Computed values

CCSD(T)//ωB97X-D3(BJ) gives fragmentation of a free ZnI molecule into atomic zinc and the I⁻ anion upon electron capture (remark: not checked against measurements) a thermodynamic threshold (T = 0 K) of -1.92 eV.

HSE06-D3(BJ)//r2SCAN+rVV10 predicts that 3-hexyne adsorbed on hydroxylated m-ZrO2(-111) with 4.5 × 10¹⁴ bridging OH/cm² (1.33 nm² surface unit cell) (remark: not checked against measurements) has a molecular adsorption energy, E(surface + molecule) − E(surface) − E(molecule) of -0.95 eV.

rev-vdW-DF2 gives CH3O* on N/Ti-terminated TiN(100) a q_Bader(ads) of -0.58 e, an adsorption-induced work function change at a coverage of one adsorbate per 1.07 nm² of 0.17 eV and a highest adsorbate normal-mode frequency (harmonic approximation) of 2933 1/cm.

ωB97M-V/SMD//B3LYP-D4 predicts that the aqueous-phase Ge–O bond-breaking reaction between HCl and Ge(OH)3-OH (3 extra explicit H2O, [preassociated etchant] = 1 M, associative mechanism) (remark: this method missed its lab check) has an E_elec(PC) rel. to isolated reactants of -48.6 kJ/mol.

r2SCAN-D4//ωB97X-D3(BJ) gives the gas-phase dissociation c-C4F8 → c-C4F7 + F (parent molecule: octafluorocyclobutane) (remark: not checked against measurements) a bond dissociation energy at 0 K of 4.70 eV.

r2SCAN gives substitutional P on the Al site (P_Al) in corundum (Al2O3) (charge 0, C3 symmetry, atom: the defect's P, with 3 O as neighbours) an Einstein frequency along the stiffest axis (all other atoms fixed) of 463 1/cm, an Einstein wavenumber along the intermediate principal axis (all other atoms fixed) of 451 1/cm, an Einstein-oscillator wavenumber ν̃_E for one atom vibrating along its axis of smallest force constant in an otherwise rigid lattice of 451 1/cm and a largest wavenumber from the one-atom partial Hessian (rest of the 80-site supercell frozen, one k-point) of 461 1/cm.

r2SCAN gives vacancy-mediated migration of Na in tetragonal MoSi2 in I4/mmm, tetragonal (substitutional on the Si site, paired with V_Si) (remark: not checked against measurements; activation energies built on it missed their lab check) an Em in the (001) plane of 1.05 eV, an upper bound on the 3D migration barrier of 1.86 eV and an energy of the highest solute–vacancy exchange transition state above the lowest-energy solute–vacancy pair of 0.24 eV.

binary-encounter-Bethe (BEB) theory on Hartree-Fock orbitals with an ωB97M-V threshold predicts that gaseous SbF2Br (name: bromodifluoroantimony) (remark: not checked against measurements) has a total electron-impact ionization cross section Q_ion(12 eV) of 0.125 Å², a total electron-impact ionization cross section Q_ion(15 eV) of 1.11 Å², a total electron-impact ionization cross section Q_ion(20 eV) of 2.90 Å², a total electron-impact ionization cross section Q_ion(30 eV) of 5.74 Å², a total electron-impact ionization cross section Q_ion(50 eV) of 8.16 Å² and a total electron-impact ionization cross section Q_ion(70 eV) of 8.78 Å².